Simulation summary

| crystal | space group | system | method | remark | result |
|---|---|---|---|---|---|
| FePd2Ag | No. 123 | - | PBEsol | - | density of states within about 0.2 eV of the Fermi energy 0.731 states/eV per atom; mean carrier speed at the Fermi energy 4.389 10⁵ m/s; electron spin polarization in an energy window around EF -58.53 %; highest spin moment of any atom 2.973 μ_B; E_MCA (positive: easy axis, negative: easy plane) -0.043 meV/atom; E_MCA/V (easy axis positive) -0.477 MJ/m³ |
| ordered BeGeP0.5Sb0.5As | No. 6 | P1 order with 50% unlike pairs | MACE-MPA-0 (machine-learned potential) | - | formation energy from the elements -0.1 eV per atom |
| WCr2PtC | P4/mmm | +1% biaxial strain in the (001) plane | HSE06 | - | theoretical VBM–CBM gap 0.0 eV |
| Ba3Zn2Ge2 | No. 71 | - | PBEsol | - | bulk modulus B 34 GPa |
| Hf3Ta4TiSi4 | Amm2 | +1% biaxial strain in the (001) plane | HSE06 | - | theoretical VBM–CBM gap 0.0 eV |
| ordered K1.5Rb1.5H2Br | No. 5 | - | r²SCAN+D4+SOC | - | theoretical direct band gap 4.107 eV |
| TaNi7 | No. 225 | - | MACE-MPA-0 (machine-learned potential) | - | bulk modulus B 213 GPa |
| Ba2LaTaO6 | No. 148 | - | MS2 | - | theoretical VBM–CBM gap 3.9 eV |
| ordered Hf0.5Zr0.5Fe2 | No. 216 | +2% uniaxial strain along [001] | PBEsol | - | density of states within about 0.2 eV of the Fermi energy 0.857 states/eV per atom; electron spin polarization in an energy window around EF -15.20 %; highest spin moment of any atom 1.710 μ_B; E_MCA (positive: easy axis, negative: easy plane) 0.011 meV/atom; E_MCA/V (easy axis positive) 0.131 MJ/m³; orbital magnetic moment μL of the most magnetic species 0.049 μ_B |
| Sr3WS6 | C2/m | - | r2SCAN | - | conduction-band effective mass 0.48 m₀ |
| anatase-type ZrO2 | - | - | LDA | doubtful: it includes the strain energy of another functional's geometry | total energy with respect to the Pbcn structure 10.83 meV/atom |
| MoCoGaC | No. 164 | - | r2SCAN | - | cell volume per atom 12 A^3/atom |
| Nb2MoAl7Co | Cm | - | PBEsol+SOC | - | density of states within about 0.4 eV of the Fermi energy 0.463 states/eV per atom |
| ordered Ge3Sn0.5Si1.5C3 | No. 6 | +2% biaxial strain in the (001) plane, other dimensions held | PBEsol | - | half-trace of the in-plane stress tensor (compression negative) 6.807 GPa |
| Ga2InAs2Sb | No. 156 | - | PBEsol | without LO-TO splitting | ω_max(Γ) 258 1/cm |
| ordered Li0.5Na0.5BiSe2 | No. 10 | - | PBEsol | doubtful | harmonic average of the effective mass of holes over crystal directions 1.024 m₀ |